Computed values

HSE06 run on tetragonal Cu3AsSe4 (I-42m) (remark: doubtful) finished: theoretical band gap = 0.40 eV [experimental value: band gap 0.88 eV (298 K)]